First-principles data

* cubic La2O3, Pb_La, lattice site of multiplicity 8 and Wyckoff letter a, bonded to 6 O, bond lengths averaging 2.45 Å: r2SCAN with HSE06 band edges (remark: this method missed its lab check on levels) ZPL of the conduction-band-to-defect transition (initial charge state +1) 2.63 eV, lattice reorganization energy λ (e⁻ capture, initial q = +1) 1.26 eV, mean phonon energy ħω for electron capture at q = +1 52 meV, Huang–Rhys factor (lower bound) for electron capture in the +1 charge state 24.3, classical barrier for nonradiative electron capture in the +1 charge state 0.38 eV, photoluminescence linewidth at 300 K for recombination of a conduction-band electron with the defect in charge state +1 0.69 eV
* bare ZnS(110) of the F4̄3m zinc-blende polymorph, etch step *SH + *SH → *S + H2S(g) (H2S forming from SH and a neighbouring SH; once the site has reacted with 2 HF), lateral cell area of 1.22 nm²: ωB97M-V//r2SCAN+rVV10 (remark: not checked against measurements; the initial surface has a lower form; the initial surface may have a lower form) ΔE to the separated products -0.07 eV, ΔE_rxn (to adsorbed products) -0.73 eV
* beta-Si3N4 in P63/m, Mg on Si's site next to Ti on Si's site, charge -1, spin 1/2, about C1 symmetry, nucleus: Ti with 4 N at 1.77 to 1.91 Å, part of the defect, 4.59 Å from the atom with the most spin: DD-PBE0 on HSE06 geometries (remark: not checked against measurements) quadrupole coupling constant eQV_zz/h for titanium-47 -29.2 MHz
* Ga2S2Se quintuple layer of α-In2Se3 type (Se-Ga-S-Ga-S from the top), AbBaC-stacked and polar, strained to the lattice of the polar form, which has its tetrahedral metal below: LDA (remark: not checked against measurements) relative energy with respect to the polar structure 11.29 meV per 5-atom cell
* amorphous In-Ga-Zn oxide (In:Ga:Zn = 3:1:2), O atom (neighbours Ga at 1.89 Å (which has 4 O), In at 2.10 Å (5 O), In at 2.18 Å (6 O), In at 2.33 Å (5 O); 2.7 Å from the defect) at interstitial H (charge -1; as H on metal; nearest metals In at 1.9 Å, In at 2.0 Å, Zn at 2.3 Å, Zn at 2.8 Å and In at 3.2 Å): LAK ΔSCF on r2SCAN geometries (remark: not checked against measurements; a learned potential made the glass; usually not the lowest form at this charge; without the cell's charged background, about 0.2 eV higher per unit of positive charge) O 1s core-level binding energy shift relative to the O average in the defect-free film 0.22 eV
* gas-phase dissociation Zr(OMe)4(PH3)⁺ (in loosely held pieces) → Zr(OMe)3(PH3)⁺ + OCH3: ωB97M-V//ωB97X-D3(BJ) (remark: not checked against measurements) reaction energy for dissociation at 0 K 1.75 eV
* amorphous In-Ga-Zn oxide (In:Ga:Zn = 1:1:2), Zn atom (neighbours O at 2.03, 2.03, 2.05 and 2.15 Å; H at 1.76 Å; nearest metal Zn at 2.75 Å; 1.76 Å from the defect) at interstitial H (charge -1; as H on metal; nearest metals Zn at 1.8 Å, Zn at 1.8 Å, Zn at 2.5 Å, Zn at 2.7 Å and In at 3.0 Å): LAK on r2SCAN geometries (remark: such values missed their lab check; a learned potential made the glass; usually not the lowest form at this charge) ⁶⁷Zn NMR quadrupolar coupling parameter C_Q 12.0 MHz, electric-field-gradient (EFG) asymmetry η 0.26
* rutile GeO2 in P42/mnm, Co_Ge, charge -2, spin 3/2, about D2h symmetry, nucleus: Ge with 6 O at 1.81 to 1.93 Å, 3.43 Å from the atom with the most spin, mean of 4 alike: r2SCAN on HSE06 geometries (remark: the isotropic part lacks core polarization) a_iso(⁷³Ge) -1.57 MHz, ⁷³Ge anisotropic hf coupling A_aniso (A∥ = A_iso + 2A_aniso) -0.07 MHz